First-principles data

formula	symmetry	method	minimum optical phonon frequency ω_min at the Γ point (imaginary modes negative) [1/cm]
In3PAs2	C2221	SevenNet-0 (machine-learned potential)	53.23
MnFe2Co intermetallic	Cmmm	PET-OMat-S (machine-learned potential)	99.14
Hf3CN2	Immm	PET-MAD-S 1.6 (machine-learned potential)	120.7
ordered In0.8Ga0.2P	R3m	SevenNet-0+D3(BJ) (machine-learned potential)	39.22
MnFeNi intermetallic	P3m1	SevenNet-l3i5 (machine-learned potential)	138.8
NbRu3Al2 intermetallic	P-3m1	PET-MAD-S 1.6 (machine-learned potential)	181.7
NiSeS	P21/c	PET-OMat-S (machine-learned potential)	84.93
Hf2Ti7 intermetallic	Amm2	PET-OMat-S (machine-learned potential)	59.10
ordered Sb2S1.5Te1.5	Cm	MACE-MPA-0+D3(BJ) (machine-learned potential)	39.53
InGaNAs	P3m1	GGA-PBE	48.27
TiMoAl4	C2/m	PET-OMAD-S (machine-learned potential)	134.4
SnGe4Si	P3m1	GGA-PBEsol	44.79
ordered Ta0.5Nb0.5As0.5P0.5	Imm2	PET-OMat-S (machine-learned potential)	151.6
Ru2PtNi intermetallic	P3m1	PET-OMat-S (machine-learned potential)	71.54
ordered Ga0.5Al0.5P0.5Sb0.5	P3m1	GGA-PBEsol	51.95
tungsten molybdenum chromium nitride WMo2CrN4	P-3m1	LDA	109.9
RuFe2Ni intermetallic	P4/mmm	MACE-MPA-0 (machine-learned potential)	135.6
Ti2NP	R-3m	GGA-PBE	198.1
WCu5 intermetallic	P6322	GGA-PBEsol	50.24
LaNiBP	P4/nmm	MACE-MPA-0 (machine-learned potential)	65.42
ordered NiSe0.5Te0.5	P4mm	LDA	112.3
tantalum molybdenum nitride TaMoN2	P-3m1	PET-OMAD-S (machine-learned potential)	156.8
platinum palladium germanide PtPdGe2	Pmc21	PET-OMat-S (machine-learned potential)	53.65
magnesium cadmium zinc oxide MgCdZnO3	Imm2	MACE-MPA-0 (machine-learned potential)	78.61